Within optB88-vdW on rev-vdW-DF2 geometries, an ordered monolayer of the carboxylic acid C7HF5O2 (R-COOH → RCOO* + ½ H2, R = pentafluorophenyl) on bare Cu(111) (3.04 molecules per nm², 1 per cell) (remark: not checked against measurements; noisy by about 0.05 eV) is found to have a surface work function prior to functionalisation of 5.07 eV. An ordered monolayer of the carboxylic acid C9H18O2 (R-COOH → RCOO* + ½ H2, R = octyl) on bare Co(0001) surface (3.81 molecules per square nanometre, with 1 in the computational cell) was studied in optB88-vdW on rev-vdW-DF2 geometries (remark: not checked against measurements; noisy by about 0.05 eV), where its surface work function prior to functionalisation equals 5.23 eV.